{"formula": "H_i in a-In-W-O (In:W = 14:1)", "case": "mean value over samples", "xc": "HSE06 (relaxed in HSE06)", "remark": "a learned potential made the glass; the activation energy is too high, to judge by measurements on In-Ga-Zn oxides", "long-range migration barrier from the deepest site (charge +1) [eV]": 1.31}
{"formula": "interstitial H in amorphous In-Sn-Zn oxide (In:Sn:Zn = 3:1:2)", "case": "mean over samples", "xc": "HISS", "remark": "a learned potential made the glass; the activation energy is too high, to judge by measurements on In-Ga-Zn oxides", "long-range migration barrier from the deepest site (charge +1) [eV]": 1.24}
{"formula": "hydrogen interstitial (H_i) in a-In-Ga-Zn-O with In:Ga:Zn = 1:1:4", "case": "model 2 (156 atoms/cell)", "xc": "HSE06 hybrid DFT", "remark": "a learned potential made the glass; the activation energy is too high, to judge by measurements", "long-range migration barrier from the deepest site (charge +1) [eV]": 1.26}
{"formula": "H_i in a-In-Mg-O (In:Mg = 5:1)", "case": "model 1 (145 atoms/cell)", "xc": "HISS", "remark": "a learned potential made the glass; the activation energy is too high, to judge by measurements on In-Ga-Zn oxides", "long-range migration barrier from the deepest site (charge +1) [eV]": 1.41}